r²SCAN predicts that YPdAg2 [I4/mmm] has a density of 9.05 g/cm³, an energy above competing phases of 13 meV/atom, a cohesive energy of 3.97 eV/atom and a states at Fermi level of 0.32 per eV per atom.
r²SCAN predicts that the (10-14) surface of PbSn(BO3)2 [R-3] has a surface energy of 0.7 J/m².
r2SCAN+rVV10 predicts that CaAgSeF [P4/nmm] has a shear modulus of 33 GPa and a Young's modulus of 86 GPa.
r²SCAN gives HfCoCu [Cmcm] a density of 11.84 g/cm³, an energy above competing phases of 107 meV/atom, a cohesive energy of 5.20 eV/atom and a states at Fermi level of 0.73 per eV per atom.
r²SCAN predicts that Ti3Zn3N(111) [Fd-3m] (remark: on the Zn side of (111), nearest to Ti) has a barrier to splitting gaseous H2 in r2SCAN of 0.02 eV and a transition-state energy for splitting H2 in r2SCAN of 0.02 eV.
RPBE predicts that the (10-10) surface of Zr5CuSb3 [P63/mcm] (remark: on (10−10), next to Zr) has a barrier to splitting adsorbed H2 in RPBE of 0.10 eV, a transition-state energy for splitting H2 in RPBE of -0.04 eV and an energy of H2's fragments side by side in RPBE of -0.84 eV.
r²SCAN predicts that a dilute Ga solute in TiFeGe2 [Pbam] has a heat of solution of Ga of -0.34 eV, a heat of solution of Ga at saturation of -0.27 eV and a change of volume by one atom of Ga of -0.1 Å³.
r2SCAN, for its lowest face predicts that Sc4SnN3 [P63/mmc] has a surface energy of 1.45 J/m² and a work function of 2.95 eV.
r²SCAN predicts that a neutral N vacancy in Mg2SnGeN4 [Pmn21] (N-rich) has a formation energy of 2.6 eV.
r²SCAN gives MnNi5P [P4/mmm] a formation energy of -0.3 eV per atom.
r²SCAN gives Nb48NiSi15 [P1] a density of 7.55 g/cm³, an energy above competing phases of 21 meV/atom, a cohesive energy of 6.44 eV/atom and a states at Fermi level of 0.65 per eV per atom.
r²SCAN gives SrCaAuN [Cmcm] an energy of the cheapest swap of two unlike atoms of 0.43 eV.